Relaxed structures from a DFT study of interstitial C at the Si core of the Frank partial of vacancy type in SiC (P63mc)

They can include metastable forms and reference structures, such as a clean host or a free molecule. Learned potentials proposed many of the starting structures, and made any amorphous part.

The defect in the perfect supercell (C385Si384, charge -1, net moment 1 μB), relaxed in r2SCAN:
769
Lattice="15.992 -20.1532 0 15.992 20.1532 0 0 0 12.3107" pbc="T T T"
C 17.767 -15.747 0
C 10.662 -8.19 -0.001
C 21.322 -8.191 -0.001
Si 7.108 -7.558 -0.001
Si 12.439 -7.56 -0.001
Si 23.099 -7.559 -0.001
C 7.113 -5.665 0
C 12.441 -5.666 -0.001
C 17.769 -5.666 -0.001
C 23.097 -5.665 -0.001
Si 5.334 -5.039 0.004
Si 10.664 -5.041 0
Si 15.993 -5.042 -0.001
Si 21.321 -5.042 -0.001
C 5.344 -3.151 0.002
C 10.669 -3.153 0
C 15.993 -3.153 -0.001
Si 3.556 -2.528 0.013
Si 8.891 -2.521 0.001
Si 14.217 -2.522 0
Si 19.543 -2.522 -0.001
C 3.602 -0.624 -0.001
C 8.901 -0.625 0
C 14.219 -0.627 0
C 19.54 -0.627 -0.001
Si 10.672 -0.002 0
Si 15.993 -0.002 0
C 5.349 1.891 0.001
C 10.67 1.888 0
C 15.993 1.887 -0.001
Si 7.121 2.52 0
Si 12.444 2.519 0
Si 17.769 2.519 -0.001
C 7.116 4.416 0
C 12.443 4.413 -0.001
Si 10.666 5.038 0
Si 15.993 5.038 -0.001
C 10.663 6.926 -0.001
C 15.992 6.925 -0.001
Si 8.886 7.558 -0.001
Si 14.216 7.558 0
C 14.215 9.45 -0.001
C 8.885 9.452 -0.001
Si 10.662 10.077 -0.001
Si 15.992 10.076 -0.001
C 10.66 11.964 -0.001
C 15.991 11.96 -0.001
Si 12.438 12.598 0
C 12.435 14.491 -0.001
C 16.163 19.391 1.383
Si 15.097 -17.651 1.53
C 15.099 -15.747 1.535
Si 13.325 -15.122 1.535
Si 18.659 -15.125 1.538
C 13.325 -13.23 1.535
C 18.659 -13.232 1.537
Si 11.549 -12.599 1.536
Si 16.881 -12.602 1.536
C 11.55 -10.703 1.537
C 16.881 -10.705 1.537
C 22.212 -10.702 1.538
Si 7.995 -10.078 1.538
Si 13.327 -10.081 1.537
Si 18.657 -10.082 1.537
C 7.998 -8.191 1.538
C 13.328 -8.192 1.538
C 18.657 -8.192 1.537
C 23.987 -8.19 1.538
Si 9.774 -7.559 1.538
Si 15.104 -7.561 1.537
Si 20.434 -7.561 1.538
Si 25.765 -7.557 1.538
C 9.778 -5.665 1.539
C 15.105 -5.666 1.538
C 20.433 -5.666 1.538
C 25.762 -5.663 1.538
Si 8 -5.041 1.54
Si 13.329 -5.042 1.538
Si 18.657 -5.042 1.538
Si 23.987 -5.04 1.537
C 2.683 -3.191 1.523
C 8.008 -3.153 1.541
C 13.331 -3.153 1.539
C 18.655 -3.153 1.538
C 23.981 -3.152 1.537
C 29.316 -3.141 1.536
Si 6.228 -2.521 1.544
Si 11.555 -2.521 1.54
Si 16.88 -2.522 1.538
Si 22.207 -2.521 1.537
Si 27.539 -2.516 1.536
C 6.254 -0.623 1.545
C 11.559 -0.626 1.54
C 16.879 -0.627 1.538
C 22.2 -0.626 1.537
C 27.511 -0.624 1.537
Si 8.019 -0.001 1.54
Si 13.332 -0.002 1.539
Si 18.654 -0.002 1.538
Si 23.977 -0.003 1.537
Si 29.296 -0.01 1.534
C 2.706 1.914 1.537
C 8.012 1.89 1.541
C 13.332 1.887 1.539
C 18.655 1.887 1.538
C 23.98 1.887 1.536
C 29.308 1.884 1.533
Si 4.473 2.539 1.541
Si 9.784 2.52 1.54
Si 15.106 2.519 1.538
Si 20.431 2.518 1.537
Si 25.759 2.517 1.535
C 4.457 4.427 1.54
C 9.78 4.415 1.539
C 15.106 4.413 1.538
C 20.432 4.413 1.537
C 25.76 4.413 1.535
Si 8.003 5.04 1.539
Si 13.329 5.038 1.538
Si 18.657 5.038 1.537
Si 23.986 5.037 1.536
C 7.999 6.928 1.538
C 13.328 6.925 1.538
C 18.657 6.925 1.538
C 23.986 6.925 1.537
Si 6.221 7.557 1.538
Si 11.551 7.558 1.538
Si 16.88 7.558 1.538
Si 22.21 7.557 1.537
C 16.88 9.45 1.538
C 11.55 9.451 1.538
C 22.211 9.45 1.538
Si 7.997 10.075 1.538
Si 13.327 10.077 1.538
Si 18.657 10.076 1.538
C 13.325 11.963 1.538
C 18.659 11.96 1.538
Si 15.103 12.598 1.538
Si 20.439 12.591 1.539
C 15.102 14.486 1.538
C 20.447 14.474 1.54
Si 13.33 15.123 1.536
Si 18.668 15.105 1.531
Si 2.913 0.048 1.615
Si 16.848 17.631 1.613
C 1.441 -0.803 2.031
C 15.993 -18.289 3.062
Si 17.773 -17.658 3.074
C 17.769 -15.751 3.075
Si 15.992 -15.126 3.071
C 10.659 -13.228 3.075
C 15.992 -13.233 3.074
C 21.327 -13.225 3.079
Si 14.215 -12.601 3.074
Si 19.547 -12.601 3.076
C 8.884 -10.702 3.076
C 14.215 -10.705 3.075
C 19.546 -10.705 3.076
Si 10.661 -10.08 3.076
Si 15.992 -10.082 3.075
Si 21.323 -10.08 3.077
C 10.663 -8.191 3.077
C 15.992 -8.193 3.076
C 21.322 -8.191 3.076
Si 7.109 -7.559 3.078
Si 12.439 -7.56 3.076
Si 17.769 -7.562 3.076
Si 23.099 -7.559 3.076
C 7.114 -5.667 3.079
C 12.442 -5.666 3.077
C 17.769 -5.667 3.076
C 23.097 -5.665 3.076
Si 5.335 -5.038 3.076
Si 10.665 -5.041 3.078
Si 15.993 -5.042 3.077
Si 21.321 -5.042 3.076
Si 26.653 -5.037 3.076
C 5.343 -3.155 3.081
C 10.67 -3.153 3.079
C 15.993 -3.153 3.077
C 21.318 -3.153 3.076
C 26.646 -3.15 3.076
Si 3.554 -2.504 3.062
Si 8.893 -2.521 3.08
Si 14.217 -2.522 3.078
Si 19.543 -2.522 3.076
Si 24.871 -2.52 3.076
C 8.903 -0.625 3.084
C 14.219 -0.627 3.078
C 19.54 -0.627 3.076
C 24.858 -0.626 3.077
C 30.114 -0.625 3.132
Si 5.428 0.006 3.122
Si 10.673 -0.002 3.08
Si 15.993 -0.002 3.077
Si 21.316 -0.002 3.076
Si 26.636 -0.004 3.078
Si 31.917 -0.032 3.111
C 5.363 1.899 3.084
C 10.671 1.888 3.079
C 15.993 1.887 3.077
C 21.317 1.887 3.075
C 26.643 1.887 3.075
Si 7.128 2.527 3.083
Si 12.445 2.519 3.078
Si 17.768 2.519 3.076
Si 23.095 2.518 3.075
Si 28.424 2.513 3.074
C 7.12 4.42 3.079
C 12.443 4.414 3.078
C 17.769 4.413 3.076
C 23.096 4.413 3.075
C 28.425 4.411 3.073
Si 5.339 5.04 3.08
Si 10.666 5.038 3.078
Si 15.993 5.038 3.077
Si 21.321 5.037 3.075
Si 26.651 5.035 3.074
C 10.664 6.926 3.078
C 15.992 6.925 3.077
C 21.321 6.925 3.076
Si 8.886 7.558 3.078
Si 14.216 7.558 3.077
Si 19.545 7.558 3.077
Si 24.875 7.556 3.075
C 8.885 9.452 3.077
C 14.215 9.451 3.077
C 19.546 9.45 3.078
Si 10.662 10.077 3.077
Si 15.992 10.077 3.077
Si 21.323 10.075 3.078
C 10.661 11.964 3.077
C 15.991 11.962 3.078
C 21.325 11.96 3.08
Si 12.439 12.598 3.076
Si 17.769 12.598 3.077
C 12.436 14.492 3.076
C 17.769 14.486 3.075
Si 15.985 15.108 3.087
C 15.962 16.969 3.12
Si 14.207 17.642 3.081
C 3.72 -0.614 3.16
Si 15.101 -17.649 4.606
C 15.101 -15.748 4.609
Si 13.324 -15.122 4.611
Si 18.657 -15.125 4.613
C 13.326 -13.23 4.613
C 18.658 -13.233 4.614
Si 11.549 -12.599 4.613
Si 16.881 -12.602 4.612
C 11.55 -10.703 4.615
C 16.881 -10.706 4.614
C 22.212 -10.702 4.616
Si 7.995 -10.078 4.616
Si 13.327 -10.081 4.614
Si 18.657 -10.082 4.615
C 7.998 -8.19 4.617
C 13.328 -8.192 4.615
C 18.657 -8.193 4.615
C 23.987 -8.19 4.615
Si 9.774 -7.559 4.616
Si 15.104 -7.561 4.615
Si 20.433 -7.561 4.615
Si 25.764 -7.558 4.615
C 9.778 -5.666 4.617
C 15.105 -5.666 4.615
C 20.432 -5.666 4.615
C 25.761 -5.664 4.615
Si 8.001 -5.04 4.617
Si 13.329 -5.042 4.616
Si 18.657 -5.042 4.615
Si 23.986 -5.041 4.615
C 8.009 -3.154 4.62
C 13.332 -3.153 4.617
C 18.655 -3.154 4.615
C 23.98 -3.152 4.615
C 29.302 -3.154 4.623
C 2.667 -3.14 4.61
Si 6.231 -2.521 4.619
Si 11.555 -2.521 4.618
Si 16.88 -2.522 4.615
Si 22.206 -2.521 4.615
Si 27.531 -2.521 4.62
C 11.56 -0.626 4.62
C 16.879 -0.627 4.615
C 22.199 -0.626 4.615
C 27.498 -0.625 4.63
Si 2.673 -0.013 4.614
Si 8.034 -0.001 4.636
Si 13.333 -0.002 4.618
Si 18.654 -0.002 4.615
Si 23.975 -0.002 4.615
Si 29.269 0 4.643
C 2.671 1.881 4.616
C 8.014 1.89 4.622
C 13.332 1.887 4.617
C 18.655 1.887 4.615
C 23.979 1.888 4.614
C 29.304 1.891 4.619
Si 4.449 2.513 4.616
Si 9.784 2.521 4.62
Si 15.106 2.519 4.616
Si 20.431 2.519 4.614
Si 25.758 2.518 4.613
C 4.446 4.412 4.615
C 9.781 4.415 4.618
C 15.106 4.413 4.616
C 20.432 4.413 4.614
C 25.76 4.414 4.613
Si 8.003 5.039 4.619
Si 13.33 5.038 4.617
Si 18.657 5.038 4.615
Si 23.985 5.037 4.613
C 7.999 6.927 4.617
C 13.328 6.926 4.616
C 18.657 6.926 4.615
C 23.986 6.926 4.614
Si 6.221 7.557 4.617
Si 11.551 7.558 4.616
Si 16.88 7.558 4.616
Si 22.21 7.557 4.615
C 11.549 9.451 4.616
C 16.88 9.451 4.616
C 22.211 9.45 4.617
Si 7.997 10.075 4.616
Si 13.326 10.076 4.616
Si 18.657 10.078 4.616
C 13.324 11.961 4.616
C 18.658 11.963 4.616
Si 15.101 12.594 4.619
Si 20.433 12.599 4.615
C 15.096 14.479 4.624
C 20.436 14.492 4.615
Si 13.322 15.116 4.619
Si 18.655 15.124 4.609
Si 16.875 17.64 4.613
C 0.867 -0.624 4.666
C 6.283 -0.626 4.654
Si 15.99 -15.123 6.149
C 15.984 -18.264 6.155
Si 17.767 -17.644 6.152
C 17.768 -15.745 6.153
C 10.658 -13.226 6.152
C 15.991 -13.231 6.151
C 21.324 -13.23 6.155
Si 14.215 -12.599 6.151
Si 19.546 -12.602 6.153
C 8.884 -10.701 6.154
C 14.215 -10.703 6.153
C 19.546 -10.705 6.153
Si 10.661 -10.079 6.154
Si 15.992 -10.081 6.152
Si 21.322 -10.08 6.154
C 10.663 -8.19 6.154
C 15.992 -8.192 6.154
C 21.321 -8.192 6.154
Si 7.107 -7.556 6.155
Si 12.439 -7.56 6.154
Si 17.769 -7.561 6.154
Si 23.098 -7.56 6.154
C 7.11 -5.663 6.155
C 12.442 -5.666 6.155
C 17.769 -5.666 6.154
C 23.096 -5.666 6.153
Si 5.33 -5.036 6.154
Si 10.665 -5.041 6.155
Si 15.993 -5.042 6.154
Si 21.32 -5.042 6.154
Si 26.649 -5.04 6.155
C 10.67 -3.153 6.157
C 15.994 -3.153 6.155
C 21.317 -3.153 6.153
C 26.639 -3.154 6.157
C 5.335 -3.148 6.156
Si 3.552 -2.516 6.152
Si 8.893 -2.521 6.159
Si 14.218 -2.522 6.155
Si 19.542 -2.522 6.154
Si 24.866 -2.521 6.155
C 3.56 -0.623 6.169
C 8.912 -0.626 6.171
C 14.22 -0.627 6.156
C 19.538 -0.627 6.153
C 24.852 -0.626 6.157
C 30.187 -0.624 6.164
Si 5.34 -0.005 6.164
Si 10.678 -0.002 6.163
Si 15.994 -0.002 6.155
Si 21.312 -0.002 6.152
Si 26.626 -0.001 6.158
Si 31.97 -0.003 6.177
C 5.337 1.886 6.158
C 10.672 1.888 6.159
C 15.994 1.887 6.155
C 21.316 1.887 6.152
C 26.64 1.89 6.153
Si 7.114 2.517 6.157
Si 12.445 2.519 6.157
Si 17.769 2.519 6.154
Si 23.092 2.519 6.151
Si 28.42 2.522 6.152
C 7.112 4.413 6.156
C 12.443 4.414 6.156
C 17.769 4.413 6.154
C 23.095 4.414 6.152
C 28.423 4.417 6.152
Si 5.332 5.033 6.155
Si 10.666 5.038 6.157
Si 15.993 5.038 6.155
Si 21.32 5.038 6.153
Si 26.648 5.038 6.151
C 10.664 6.926 6.156
C 15.992 6.925 6.155
C 21.321 6.926 6.154
Si 8.886 7.557 6.156
Si 14.216 7.558 6.155
Si 19.545 7.559 6.154
Si 24.875 7.558 6.153
C 8.885 9.451 6.155
C 14.215 9.451 6.155
C 19.545 9.452 6.155
Si 10.662 10.076 6.155
Si 15.993 10.077 6.155
Si 21.322 10.078 6.154
C 10.659 11.962 6.155
C 15.992 11.962 6.156
C 21.323 11.965 6.155
Si 12.437 12.595 6.155
Si 17.768 12.601 6.154
C 12.431 14.486 6.156
C 17.768 14.494 6.153
Si 15.987 15.118 6.157
C 15.986 17.003 6.163
Si 14.207 17.632 6.156
Si 15.094 -17.633 7.686
C 15.097 -15.737 7.689
Si 13.321 -15.113 7.688
Si 18.656 -15.122 7.692
C 13.325 -13.225 7.69
C 18.657 -13.231 7.692
Si 11.548 -12.596 7.691
Si 16.88 -12.6 7.69
C 11.549 -10.701 7.692
C 16.881 -10.704 7.691
C 22.211 -10.704 7.693
Si 7.995 -10.076 7.693
Si 13.327 -10.08 7.692
Si 18.657 -10.082 7.692
C 7.997 -8.188 7.693
C 13.328 -8.191 7.693
C 18.657 -8.192 7.693
C 23.986 -8.191 7.693
Si 9.773 -7.558 7.693
Si 15.104 -7.561 7.693
Si 20.434 -7.561 7.693
Si 25.763 -7.559 7.693
C 9.776 -5.664 7.694
C 15.106 -5.666 7.693
C 20.433 -5.666 7.693
C 25.758 -5.667 7.693
Si 7.997 -5.039 7.694
Si 13.329 -5.042 7.694
Si 18.657 -5.042 7.693
Si 23.984 -5.042 7.693
C 8.002 -3.15 7.696
C 13.332 -3.153 7.694
C 18.655 -3.153 7.693
C 23.976 -3.154 7.692
C 29.307 -3.153 7.695
C 2.665 -3.147 7.695
Si 6.221 -2.519 7.697
Si 11.556 -2.521 7.695
Si 16.881 -2.522 7.693
Si 22.203 -2.522 7.692
Si 27.532 -2.521 7.692
C 0.883 -0.625 7.706
C 6.227 -0.625 7.704
C 11.564 -0.627 7.699
C 16.88 -0.627 7.694
C 22.192 -0.627 7.691
C 27.519 -0.624 7.69
Si 2.664 -0.006 7.704
Si 8.004 -0.003 7.7
Si 13.335 -0.002 7.696
Si 18.654 -0.002 7.693
Si 23.964 -0.001 7.689
Si 29.301 -0.001 7.689
C 2.664 1.886 7.695
C 8.003 1.887 7.697
C 13.333 1.887 7.695
C 18.655 1.887 7.693
C 23.975 1.889 7.69
C 29.305 1.892 7.689
Si 4.442 2.513 7.695
Si 9.779 2.518 7.696
Si 15.107 2.519 7.694
Si 20.431 2.519 7.692
Si 25.752 2.522 7.688
C 4.443 4.411 7.694
C 9.777 4.413 7.695
C 15.106 4.413 7.694
C 20.432 4.413 7.692
C 25.757 4.417 7.689
Si 7.998 5.035 7.695
Si 13.33 5.038 7.694
Si 18.657 5.038 7.693
Si 23.983 5.039 7.691
C 7.998 6.925 7.694
C 13.328 6.926 7.694
C 18.657 6.925 7.693
C 23.985 6.927 7.692
Si 6.22 7.554 7.693
Si 11.552 7.558 7.694
Si 16.881 7.558 7.693
Si 22.209 7.559 7.692
C 11.55 9.451 7.694
C 16.881 9.45 7.694
C 22.21 9.453 7.693
Si 7.996 10.074 7.693
Si 13.327 10.076 7.694
Si 18.657 10.079 7.693
C 13.325 11.962 7.694
C 18.657 11.966 7.693
Si 15.103 12.597 7.695
Si 20.433 12.599 7.694
C 15.099 14.489 7.696
C 20.434 14.493 7.694
Si 13.322 15.114 7.694
Si 18.654 15.12 7.694
Si 16.873 17.633 7.699
C 15.982 -18.261 9.224
Si 17.764 -17.64 9.233
C 17.766 -15.742 9.232
Si 15.988 -15.113 9.226
C 10.657 -13.224 9.23
C 15.992 -13.225 9.228
C 21.324 -13.23 9.232
Si 14.214 -12.597 9.23
Si 19.545 -12.601 9.232
C 8.883 -10.701 9.231
C 14.215 -10.702 9.231
C 19.546 -10.705 9.231
Si 10.66 -10.078 9.231
Si 15.992 -10.081 9.231
Si 21.322 -10.08 9.232
C 10.662 -8.189 9.232
C 15.993 -8.192 9.232
C 21.321 -8.192 9.232
Si 7.107 -7.556 9.232
Si 12.439 -7.56 9.232
Si 17.769 -7.561 9.232
Si 23.098 -7.56 9.232
C 7.11 -5.662 9.233
C 12.441 -5.665 9.232
C 17.769 -5.666 9.232
C 23.096 -5.666 9.232
Si 5.33 -5.036 9.235
Si 10.664 -5.041 9.233
Si 15.993 -5.042 9.232
Si 21.32 -5.042 9.232
Si 26.649 -5.041 9.231
C 10.668 -3.152 9.233
C 15.994 -3.154 9.232
C 21.317 -3.153 9.232
C 26.64 -3.155 9.229
C 5.334 -3.149 9.235
Si 3.551 -2.517 9.238
Si 8.89 -2.521 9.234
Si 14.219 -2.522 9.233
Si 19.542 -2.522 9.232
Si 24.866 -2.521 9.229
C 3.552 -0.623 9.249
C 8.899 -0.626 9.234
C 14.221 -0.627 9.234
C 19.538 -0.627 9.232
C 24.844 -0.626 9.222
C 30.185 -0.622 9.222
Si 5.332 -0.004 9.241
Si 10.671 -0.003 9.234
Si 15.994 -0.002 9.233
Si 21.313 -0.002 9.231
Si 26.614 -0.001 9.215
Si 31.972 -0.002 9.226
C 5.335 1.886 9.236
C 10.669 1.887 9.233
C 15.994 1.886 9.233
C 21.316 1.887 9.231
C 26.635 1.891 9.223
Si 7.111 2.516 9.235
Si 12.444 2.518 9.233
Si 17.769 2.519 9.232
Si 23.093 2.519 9.23
Si 28.413 2.528 9.22
C 7.111 4.412 9.234
C 12.442 4.413 9.232
C 17.769 4.413 9.232
C 23.095 4.414 9.23
C 28.419 4.422 9.224
Si 5.331 5.033 9.233
Si 10.665 5.037 9.233
Si 15.993 5.038 9.232
Si 21.32 5.038 9.231
Si 26.646 5.04 9.228
C 10.663 6.925 9.232
C 15.993 6.925 9.232
C 21.321 6.926 9.231
Si 8.886 7.556 9.232
Si 14.216 7.558 9.233
Si 19.545 7.558 9.232
Si 24.873 7.559 9.23
C 8.884 9.45 9.232
C 14.215 9.451 9.233
C 19.546 9.452 9.231
Si 10.661 10.075 9.232
Si 15.993 10.077 9.232
Si 21.322 10.078 9.232
C 10.659 11.962 9.232
C 15.992 11.962 9.232
C 21.323 11.966 9.232
Si 12.437 12.595 9.232
Si 17.768 12.599 9.233
C 12.431 14.486 9.232
C 17.767 14.493 9.233
Si 15.986 15.117 9.236
C 15.985 17.004 9.237
Si 14.205 17.632 9.235
Si 15.084 -17.613 10.748
C 27.476 -0.625 10.741
Si 29.233 0.006 10.721
C 15.092 -15.724 10.759
Si 13.317 -15.112 10.765
Si 18.655 -15.123 10.773
C 13.322 -13.223 10.768
C 18.657 -13.231 10.771
Si 11.547 -12.595 10.769
Si 16.88 -12.6 10.77
C 11.548 -10.701 10.77
C 16.881 -10.704 10.77
C 22.212 -10.702 10.77
Si 7.995 -10.077 10.77
Si 13.326 -10.08 10.77
Si 18.657 -10.082 10.77
C 7.997 -8.189 10.771
C 13.327 -8.191 10.771
C 18.657 -8.192 10.771
C 23.987 -8.19 10.771
Si 9.774 -7.559 10.771
Si 15.104 -7.561 10.77
Si 20.434 -7.561 10.771
Si 25.764 -7.558 10.771
C 9.777 -5.665 10.771
C 15.105 -5.666 10.771
C 20.432 -5.666 10.771
C 25.761 -5.665 10.771
Si 7.999 -5.04 10.772
Si 13.329 -5.042 10.771
Si 18.657 -5.042 10.771
Si 23.986 -5.041 10.771
C 8.005 -3.152 10.772
C 13.331 -3.153 10.772
C 18.655 -3.153 10.771
C 23.98 -3.152 10.77
C 29.308 -3.154 10.77
C 2.667 -3.143 10.772
Si 6.226 -2.521 10.775
Si 11.555 -2.521 10.772
Si 16.881 -2.522 10.771
Si 22.206 -2.521 10.77
Si 27.532 -2.52 10.765
C 0.869 -0.62 10.768
C 6.244 -0.626 10.769
C 11.559 -0.626 10.772
C 16.88 -0.627 10.772
C 22.198 -0.626 10.77
Si 2.657 -0.003 10.797
Si 8.012 -0.003 10.771
Si 13.332 -0.002 10.772
Si 18.654 -0.002 10.771
Si 23.974 -0.002 10.768
C 2.666 1.885 10.773
C 8.007 1.888 10.772
C 13.332 1.887 10.772
C 18.655 1.887 10.771
C 23.978 1.888 10.768
C 29.294 1.9 10.751
Si 4.445 2.514 10.776
Si 9.78 2.518 10.772
Si 15.106 2.518 10.771
Si 20.431 2.519 10.77
Si 25.756 2.519 10.767
C 4.444 4.412 10.774
C 9.778 4.413 10.771
C 15.106 4.413 10.771
C 20.432 4.413 10.77
C 25.759 4.415 10.768
Si 8 5.037 10.771
Si 13.329 5.038 10.771
Si 18.657 5.038 10.771
Si 23.985 5.038 10.769
C 7.998 6.926 10.771
C 13.328 6.925 10.771
C 18.657 6.925 10.771
C 23.985 6.926 10.77
Si 6.221 7.556 10.77
Si 11.551 7.557 10.771
Si 16.881 7.558 10.771
Si 22.209 7.557 10.77
C 11.549 9.45 10.771
C 16.881 9.45 10.771
C 22.211 9.451 10.77
Si 7.996 10.075 10.771
Si 13.326 10.076 10.771
Si 18.657 10.077 10.771
C 13.324 11.96 10.771
C 18.658 11.962 10.77
Si 15.101 12.594 10.77
Si 20.433 12.598 10.772
C 15.097 14.479 10.768
C 20.436 14.492 10.773
Si 13.324 15.116 10.769
Si 18.654 15.12 10.776
Si 16.87 17.629 10.789
C 30.053 -0.613 12.224
Si 31.794 0.053 12.175
C 15.97 -18.234 12.278
Si 17.769 -17.65 12.308
Si 15.988 -15.124 12.307
C 10.659 -13.227 12.308
C 15.991 -13.231 12.308
C 21.326 -13.225 12.308
Si 14.214 -12.6 12.308
Si 19.546 -12.601 12.309
C 8.884 -10.702 12.309
C 14.215 -10.704 12.309
C 19.546 -10.704 12.309
Si 10.661 -10.079 12.309
Si 15.992 -10.082 12.309
Si 21.323 -10.08 12.309
C 15.992 -8.192 12.309
Si 17.769 -7.561 12.309
Si 26.653 -5.037 12.309
C 21.318 -3.153 12.309
C 26.645 -3.15 12.308
Si 24.871 -2.52 12.309
C 24.857 -0.626 12.307
Si 5.368 -0.003 12.307
Si 21.316 -0.002 12.309
Si 26.633 -0.004 12.304
C 21.317 1.887 12.309
C 26.642 1.888 12.305
Si 23.095 2.518 12.308
Si 28.422 2.516 12.303
C 17.769 4.413 12.309
C 23.096 4.413 12.308
C 28.425 4.414 12.305
Si 5.337 5.04 12.309
Si 21.321 5.037 12.309
Si 26.65 5.036 12.307
C 21.321 6.925 12.309
Si 19.545 7.558 12.309
Si 24.875 7.557 12.309
C 19.546 9.45 12.309
Si 21.322 10.075 12.309
C 21.325 11.96 12.308
Si 17.769 12.594 12.309
C 17.77 14.478 12.307
Si 15.994 15.112 12.304
C 15.998 16.977 12.305
Si 14.224 17.651 12.309
